cleavage of the Si–O bond of Si(OH)3-OH by F⁻ in water, 2 further explicit waters, etchant at 1 mol/L, associative path | B3LYP-D4/C-PCM (remark: this method missed its lab check) | increase in Gibbs energy at 25 °C across the pair of points setting the barrier in ωB97M-V: 74.7 kJ mol⁻¹
oxidative attack of H2O2 on the Zn–S bond of the Zn(OH)(H2O)2–SH cluster model of ZnS in water, 3 further explicit waters, etchant at 1 mol/L, multistep oxidation | B3LYP-D4/C-PCM (remark: this method missed its lab check; the metal has fewer neighbors than in many solids, so may react far more easily than its film; the metal may hold too few waters; ωB97M-V's barriers on metals are below measured ones) | increase in Gibbs energy at 25 °C across the pair of points setting the barrier in ωB97M-V: 99.2 kJ mol⁻¹
aqueous cleavage of the Si-Si bond of SiF-Si at a corner of a ten-atom cage cut from silicon and capped with H, as on a (111) face (a cluster model of silicon) by water (helped by H3PO4), 3 further explicit waters, etchant at 1 mol/L, associative path | B3LYP-D4/C-PCM (remark: this method missed its lab check) | increase in Gibbs energy at 25 °C across the pair of points setting the barrier in ωB97M-V: 124.9 kJ mol⁻¹
Ge–O bond cleavage in GeH3-OH via acid hydrolysis with H3O⁺ in water, 3 further explicit waters, etchant at 1 mol/L, associative path | B3LYP-D4/C-PCM (remark: this method missed its lab check) | increase in Gibbs energy at 25 °C across the pair of points setting the barrier in ωB97M-V: 30.8 kJ mol⁻¹